DFT results

Li8ZrO6 (#148), at 9 gigapascals | SCAN | harmonic mean of the directional hole effective masses 1.596 mₑ
Ge3Zr2HfO9 (P-3m1) | PBE | harmonic mean of the directional hole effective masses 1.842 mₑ
TiSiO4 (C2) | revPBE (remark: doubtful) | harmonic mean of the directional hole effective masses 3.008 mₑ
Ge2HfSiN4O2 (P1), +2% uniaxial strain along [010], other dimensions held | PBEsol | harmonic mean of the directional hole effective masses 2.564 mₑ
theta-Al2O3 (C2/m), +1% uniaxial strain along [001] | PBE | harmonic mean of the directional hole effective masses 3.889 mₑ | elastic strain energy 0.780 meV/atom | applied uniaxial stress (σ > 0 for tension) 2.577 GPa
ScInGa2O6 (#146), at 3 gigapascals | PBEsol (remark: doubtful) | harmonic mean of the directional hole effective masses 1.899 mₑ
KLaSn2O6 (P4/mmm), +2% uniaxial strain along [001] | PBEsol (remark: doubtful) | harmonic mean of the directional hole effective masses 1.991 mₑ
InLi3O2 (#166) | PBE | harmonic mean of the directional hole effective masses 1.463 mₑ
Ga2AlAs3 (#44), uniaxially strained by +0.8% along [010] | PBE+D3 | harmonic mean of the directional hole effective masses 0.114 mₑ | elastic strain energy 0.489 meV/atom | applied uniaxial stress (σ > 0 for tension) 0.845 GPa
YGe2TaO6 (#225), with the lattice vectors of ScGe2TaO6 | LDA | harmonic mean of the directional hole effective masses 0.487 mₑ
Li2HfMoO6 (C2) | PW91 (remark: doubtful) | harmonic mean of the directional hole effective masses 2.145 mₑ
pyrochlore Ca2Ta2O7, (111) in-plane biaxial strain of +1.5%, no out-of-plane cell relaxation | PBEsol | harmonic mean of the directional hole effective masses 1.595 mₑ | elastic strain energy 6.248 meV/atom | avg. in-plane stress (+ = tension) 5.457 GPa